DFT results

Crystal  Space group  Case  Functional  Result
Al3Sc  Pm-3m  (110) surface, L12 structure, 17.3 Å slab, relaxed in the 1×1 cell, cut between atomic planes 1.44 Å apart, with Al and Sc outermost on one side and Al on the other, on the side cut with Al and Sc outermost, for the outermost Al atom  r²SCAN  atomic displacement along the outward surface normal from the bulk-truncated position 0.02 angstrom; displacement parallel to the surface from the ideal bulk site 0.00 angstrom; Bader effective charge Q -0.48 e; nearest-neighbor Al-Al distance 2.852 angstrom
nickel monoaluminide (NiAl)  Pm-3m  step running parallel to [011] on Al-terminated (100) terraces, vicinal (5 -1 1), 10.1 Å terraces, step height one layer, no reconstruction, lowest-energy PBEsol edge termination at mid-range μ, minimum edge CN = 7 on Al, Al deficit of 1 per period vs. bulk plus terraces, for Al with CN = 10 within 2.98 Å  GGA-PBEsol  z − z_bulk (z along the outward normal of the vicinal surface) 0.05 angstrom; average bond length change relative to bulk 0.1 %
copper (Cu)  Fm-3m  [011] step on the (100) surface, unreconstructed monolayer-high step modeled by a (11 -1 1) vicinal slab with 13.9 Å terraces, site-averaged over Cu having 8 neighbors within a radius of 3.03 Å  GGA-PBEsol  z − z_bulk (z along the outward normal of the vicinal surface) -0.06 angstrom; average bond length change relative to bulk -0.9 %; mean energy of the filled d states (E_F set to zero) -2.46 eV
ruthenium monoaluminide (RuAl)  Pm-3m  step running parallel to [011] on Al-terminated (100) terraces, unreconstructed, one layer high, from the vicinal (3 -1 1) surface with terraces 6.3 Å wide, third lowest-energy edge termination in PBEsol at midway chemical potentials, whose least coordinated atom is Al with 7 neighbours, with 1 fewer Al atom per period than the crystal and its terraces would have, for the Ru atom with 12 neighbours within 3.09 Å  GGA-PBEsol  z − z_bulk (z along the outward normal of the vicinal surface) 0.07 angstrom; average bond length change relative to bulk -0.3 %; mean energy of the filled d states (E_F set to zero) -2.17 eV